* gaseous FeI2⁺, sextet, cation of: iron diiodide: r2SCAN-D4//ωB97X-D3(BJ) (remark: the quartet is spin-contaminated, so the true gap may differ much; a ground state's spin is unsure) electronic energy of the quartet relative to the sextet 0.75 eV
* gaseous FeBr2(CO)2⁺, sextet, cation of: dibromodicarbonyliron: B2GP-PLYP-D3(BJ)//ωB97X-D3(BJ) (remark: a ground state's spin is unsure) electronic energy of the quartet relative to the sextet 0.29 eV
* gaseous ReBr3⁻, sextet, anion of: rhenium tribromide: PBE0-D3(BJ)//ωB97X-D3(BJ) electronic energy of the quartet relative to the sextet 0.36 eV
* gaseous CoOI2, name: diiodooxocobalt: B2GP-PLYP-D3(BJ)//ωB97X-D3(BJ) (remark: a ground state's spin is unsure) electronic energy of the quartet relative to the sextet 0.91 eV
* gaseous NbBr⁻, sextet, anion of: niobium monobromide: ωB97M-V//ωB97X-D3(BJ) (remark: a ground state's spin is unsure) electronic energy of the quartet relative to the sextet 0.08 eV
* gaseous Mo(CO)(N2)⁺, sextet, cation of: carbonyl(dinitrogen)molybdenum: PBE0-D3(BJ)//ωB97X-D3(BJ) electronic energy of the quartet relative to the sextet 0.53 eV
* gaseous Mo(CO)2⁺, sextet, cation of: dicarbonylmolybdenum: PBE0-D3(BJ)//ωB97X-D3(BJ) electronic energy of the quartet relative to the sextet 0.05 eV
* gaseous NbCl⁻, sextet, anion of: niobium monochloride: ωB97M-V//ωB97X-D3(BJ) (remark: a ground state's spin is unsure) electronic energy of the quartet relative to the sextet 0.01 eV